Simulation summary

orthorhombic YPb₂TaO₆ (Amm2), +4.5% uniaxial strain along [010] | PET-OMAD-S (machine-learned potential) | strain energy: 10.73 meV atom⁻¹ | uniaxial stress σ (positive in tension): 4.901 GPa
hexagonal WMoS₂Se₂ (P6̄m2), +3.6% biaxial strain in the (0001) plane | rev-vdW-DF2 | strain energy: 36.89 meV atom⁻¹ | mean biaxial stress (tension positive): 7.906 GPa
cubic Te (Pm3̄m), -1.5% biaxial strain in the (110) plane | MS2 (remark: doubtful) | strain energy: 3.836 meV atom⁻¹
face-centered cubic Al, -1% biaxial strain in the (001) plane | PBE (remark: doubtful) | strain energy: 2.387 meV atom⁻¹
monoclinic Sn₂Ge₅Se₇ (C2/m), -2% uniaxial strain along [001] | PBEsol | strain energy: 1.744 meV atom⁻¹ | uniaxial stress σ (positive in tension): -1.154 GPa
alpha-LiIO₃, +1% biaxial strain in the (0001) plane | MACE-MPA-0+D3(BJ) (machine-learned potential) | strain energy: 1.005 meV atom⁻¹ | mean biaxial stress (tension positive): 1.216 GPa
tetragonal CuInSn₂P₄ (I4̄), +1.2% uniaxial strain along [001] | PBE | strain energy: 0.677 meV atom⁻¹ | uniaxial stress σ (positive in tension): 0.742 GPa
rhombohedral ordered CdS₀.₆Se₀.₄ (R3m), +2% biaxial strain in the (0001) plane, other dimensions held | Stillinger-Weber (force field) | strain energy: 9.027 meV atom⁻¹ | mean biaxial stress (tension positive): 2.688 GPa
ordered Hf₀.₅Zr₀.₅Se₅, atomically thin sheet, +1% biaxial strain in its plane | PET-MAD-S 1.6 (machine-learned potential) | strain energy: 1.508 meV atom⁻¹ | mean normal membrane stress (tension positive): 0.612 N/m
AlCu (R-3m), +2.4% uniaxial strain along [0001], other dimensions held | EAM (force field) | strain energy: 5.339 meV atom⁻¹ | uniaxial stress σ (positive in tension): 5.386 GPa
tetragonal Ca₂ZnN₂ (I4/mmm), +2.4% uniaxial strain along [110], other dimensions held | optB88-vdW | strain energy: 4.037 meV atom⁻¹ | uniaxial stress σ (positive in tension): 3.289 GPa
Y3InC (Pm-3m), +1.2% biaxial strain in the (110) plane | PET-OMat-S (machine-learned potential) | strain energy: 3.744 meV atom⁻¹ | mean biaxial stress (tension positive): 2.070 GPa
monoclinic AlGaHfMoO₈ (Cm), +1.2% biaxial strain in the (010) plane | PET-MAD-S 1.6 (machine-learned potential) | strain energy: 3.277 meV atom⁻¹ | mean biaxial stress (tension positive): 3.522 GPa
rhombohedral LaYAl₂O₆ (R32), +1% biaxial strain in the (0001) plane | MACE-MPA-0 (machine-learned potential) | strain energy: 2.966 meV atom⁻¹ | mean biaxial stress (tension positive): 4.338 GPa
tetragonal ordered In₀.₅Al₀.₅P (P4̄m2), -0.5% uniaxial strain along [110] | PBE | strain energy: 0.145 meV atom⁻¹ | uniaxial stress σ (positive in tension): -0.346 GPa
lonsdaleite Ge, +1% uniaxial strain along [11-20], other dimensions held | GFN1-xTB (tight binding) | strain energy: 0.834 meV atom⁻¹ | uniaxial stress σ (positive in tension): 1.109 GPa
monoclinic ordered In₀.₆Ga₀.₄As (Cm), -3% biaxial strain in the (100) plane, other dimensions held | PBE | strain energy: 22.47 meV atom⁻¹ | mean biaxial stress (tension positive): -4.473 GPa
triclinic CdZnNbVO₇ (P1), -3% biaxial strain in the (001) plane, other dimensions held | PBE (remark: doubtful) | strain energy: 17.24 meV atom⁻¹
orthorhombic BaSrZr₂O₆ (Imm2), -3% biaxial strain in the (010) plane | revPBE (remark: doubtful: it includes the strain energy of another functional's geometry) | strain energy: 63.73 meV atom⁻¹
SiO2 (Ima2), +2% biaxial strain in the (001) plane, other dimensions held | non-SCC DFTB (tight binding) | strain energy: 5.970 meV atom⁻¹ | mean biaxial stress (tension positive): 2.846 GPa
monoclinic Sc₂InN₃ (C2/m), -0.8% biaxial strain in the (001) plane | PET-OMAD-S (machine-learned potential) | strain energy: 1.848 meV atom⁻¹ | mean biaxial stress (tension positive): -3.216 GPa
orthorhombic FePtNi₂ (Pmma), +3% biaxial strain in the (100) plane | EAM (force field) | strain energy: 17.10 meV atom⁻¹ | mean biaxial stress (tension positive): 7.605 GPa
Hf3TiN4 (Pm-3m), -1% biaxial strain in the (111) plane | SevenNet-0 (machine-learned potential) | strain energy: 2.085 meV atom⁻¹ | mean biaxial stress (tension positive): -2.981 GPa
GeSiN2O (P21), +2% biaxial strain in the (100) plane, other dimensions held | MACE-MPA-0 (machine-learned potential) | strain energy: 7.671 meV atom⁻¹ | mean biaxial stress (tension positive): 4.605 GPa